Simulation summary

Q: What does r2SCAN give for B4 Cr1 Mg1 (P6/mmm)?
A: The abs(C<sub>Q</sub>) for Cr is 7.37 MHz, the highest-frequency Cr NQR line is 3.76 MHz, the EFG V<sub>zz</sub> (B) is 0.96 ×10²¹ V/m², the asymmetry parameter of the electric field gradient at B is 0.13, the abs(C<sub>Q</sub>) for B is 0.940 MHz and the highest-frequency B NQR line is 0.472 MHz.

Q: What does r2SCAN+U give for O4 Ti1 V1 (C222<sub>1</sub>)?
A: The ρ<sub>calc</sub> is 4.01 g/cm³.

Task: estimate the HSE06 result for Br1 F6 Na1 (C2/m).
Answer: calculated band gap 4.98 eV

Q: What does r2SCAN give for Ca2Rh4InSn3 (P-4m2)?
A: The unscreened Drude ħω_p is 3.89 eV, the minimum Drude plasma frequency over polarization directions is 3.45 eV, the energy of the lowest plasmon mode is 12.26 eV, the localized surface plasmon resonance quality factor −ε<sub>1</sub>/ε<sub>2</sub> at 633 nm is 0.56, the solar-weighted absorptance of an optically thick sample is 37 % and the daylight transmission at 10 nm thickness is 35 %.

Task: estimate the r2SCAN result for Ca3 Ge2 La1 (Pmc2<sub>1</sub>).
Answer: stiffness coefficient c<sub>11</sub> 71.8 GPa, stiffness coefficient c<sub>12</sub> 29.2 GPa, stiffness coefficient c<sub>13</sub> 26.9 GPa, stiffness coefficient c<sub>22</sub> 69.6 GPa, stiffness coefficient c<sub>23</sub> 27.3 GPa and stiffness coefficient c<sub>33</sub> 71.7 GPa

Q: What does r2SCAN give for Bi14 Mo5 O36 (C2)?
A: The mean atoms-in-molecules (AIM) charge on Bi is 2.00 e, the mean atoms-in-molecules (AIM) charge on Mo is 2.73 e and the mean atoms-in-molecules (AIM) charge on O is -1.16 e.

Q: What does r2SCAN give for Al5 Co2 Y3 (P4/mbm)?
A: The ρ × λ (worst axis) is 45.6 ×10⁻¹⁶ Ω m².

Task: estimate the HSE06 result for YAg5S4 (Immm).
Answer: calculated minimum vertical gap between the valence and conduction bands 1.21 eV and calculated band gap with SOC 1.09 eV

Q: What does r2SCAN+U+rVV10 give for Cl7 Mn2 Rb2 Tl1 (I4/mmm)?
A: The EFG V<sub>zz</sub> (Mn) is -0.84 ×10²¹ V/m², the asymmetry parameter of the electric field gradient at Mn is 0.00, the abs(C<sub>Q</sub>) for Mn is 6.74 MHz and the highest-frequency Mn NQR line is 2.02 MHz.

Q: What does r2SCAN give for Cu1 Ta1 Ti2 (P4/mmm)?
A: The abs(C<sub>Q</sub>) for Ta is 719 MHz, the highest-frequency Ta NQR line is 154 MHz, the EFG V<sub>zz</sub> (Cu) is -3.01 ×10²¹ V/m², the asymmetry parameter of the electric field gradient at Cu is 0.00, the abs(C<sub>Q</sub>) for Cu is 16.0 MHz and the highest-frequency Cu NQR line is 8.02 MHz.

Task: estimate the r2SCAN result for Cu3 Rh1 Zn6 (P2<sub>1</sub>/m).
Answer: mean atoms-in-molecules (AIM) charge on Rh -0.64 e, mean atoms-in-molecules (AIM) charge on Cu -0.16 e and mean atoms-in-molecules (AIM) charge on Zn 0.19 e

Q: What does r2SCAN+rVV10 give for Cl2 I1 In1 (P-1)?
A: The m<sub>e</sub>* at 11° from the (100) plane normal is 0.85 m0, the electron effective mass m<sub>e</sub>* at 10° from c is 2.7 m0 and the conduction-band effective mass 14° off the ac-plane normal is 8.1 m0.

Q: What does r2SCAN give for Ga4 Mg1 Y1 (Immm)?
A: The ε<sub>2</sub>^inter(3 eV) is 23 and the ε<sub>2</sub>^inter(5 eV) is 5.9.

Task: estimate the HSE06 result for Br6 Na1 Pu1 Sc1 (P-31c).
Answer: calculated minimum vertical gap between the valence and conduction bands 0.96 eV

Task: estimate the r2SCAN shifted to the HSE06 gap result for lanthanum oxysulfate (La<sub>2</sub>O<sub>2</sub>(SO<sub>4</sub>)) (I-42m).
Answer: refractive index at 589 nm (E ⊥ c) 1.84 and refractive index n<sub>c</sub> at 589 nm 1.80

Q: What does r2SCAN give for CsNb6S8 (P-3)?
A: The EFG V<sub>zz</sub> (Cs) is 15.7 ×10²¹ V/m², the asymmetry parameter of the electric field gradient at Cs is 0.00, the abs(C<sub>Q</sub>) for Cs is 1.30 MHz, the highest-frequency Cs NQR line is 0.279 MHz, the EFG V<sub>zz</sub> (Nb) is -3.89 ×10²¹ V/m² and the asymmetry parameter of the electric field gradient at Nb is 0.60.